Computed values

nickel tin fluoride NiSnF₄ (Fdd2)
functional: r²SCAN+U
maximum local magnetic moment: 1.75 μ_B
μ_0M_s: 0.00 T
magnetic energy difference ΔE = E_other − E_FM (lowest-energy other order): -18 meV per magnetic atom

gamma′-Fe₃PdN
functional: r²SCAN
maximum local magnetic moment: 2.70 μ_B
μ_0M_s: 1.80 T
magnitude of the spin polarisation P at the Fermi energy: 80 %
magnetic energy difference ΔE = E_other − E_FM (lowest-energy other order): 115 meV per magnetic atom

europium chromium boride EuCr₂B₆ (Immm)
functional: GGA-PBE
maximum local magnetic moment: 6.41 μ_B
μ_0M_s: 0.00 T
magnitude of the spin polarisation P at the Fermi energy: 0.0 %
magnetic energy difference ΔE = E_other − E_FM (lowest-energy other order): -6 meV per magnetic atom

beryllium nickel fluoride BeNi₂F₆ (P4₂/mnm)
functional: r²SCAN
maximum local magnetic moment: 1.72 μ_B
μ_0M_s: 0.00 T
magnetic energy difference ΔE = E_other − E_FM (lowest-energy other order): -2 meV per magnetic atom

Rb2AgF4 (I4/mmm)
functional: r²SCAN
maximum local magnetic moment: 0.56 μ_B
μ_0M_s: 0.09 T
magnetic energy difference ΔE = E_other − E_FM (lowest-energy other order): 0.0 meV per magnetic atom

La3Y3FePb2 (P-62m)
functional: GGA-PBEsol
maximum local magnetic moment: 1.95 μ_B
μ_0M_s: 0.00 T
magnitude of the spin polarisation P at the Fermi energy: 0.0 %
magnetic energy difference ΔE = E_other − E_FM (lowest-energy other order): -47 meV per magnetic atom

YMn₂O₅(OH) (P2₁)
functional: r²SCAN+rVV10
maximum local magnetic moment: 2.40 μ_B
μ_0M_s: 0.00 T
magnetic energy difference ΔE = E_other − E_FM (lowest-energy other order): -25.8 meV per magnetic atom

manganese(II) perrhenate (MnRe₂O₈) (P3̄m1)
functional: r²SCAN
maximum local magnetic moment: 4.11 μ_B
μ_0M_s: 0.00 T
magnetic energy difference ΔE = E_other − E_FM (lowest-energy other order): -7 meV per magnetic atom

Ce2Co3Si5 (Ibam)
functional: r²SCAN
remark: the magnetic order is undecided
maximum local magnetic moment: 0.79 μ_B
μ_0M_s: 0.00 T
magnitude of the spin polarisation P at the Fermi energy: 0.0 %
magnetic energy difference ΔE = E_other − E_FM (lowest-energy other order): 0.0 meV per magnetic atom

gadolinium scandium fluoride GdScF₆ (R3̄)
functional: r²SCAN+rVV10
maximum local magnetic moment: 6.84 μ_B
μ_0M_s: 0.66 T
magnetic energy difference ΔE = E_other − E_FM (lowest-energy other order): 0.0 meV per magnetic atom

manganese iron silicide Mn₃Fe₂Si₃ (P6₃/mcm)
functional: r²SCAN
maximum local magnetic moment: 3.21 μ_B
μ_0M_s: 1.54 T
magnitude of the spin polarisation P at the Fermi energy: 21 %
magnetic energy difference ΔE = E_other − E_FM (lowest-energy other order): 18 meV per magnetic atom

Z-phase CrTaN (P4/nmm)
functional: r²SCAN
maximum local magnetic moment: 0.89 μ_B
μ_0M_s: 0.00 T
magnitude of the spin polarisation P at the Fermi energy: 0.0 %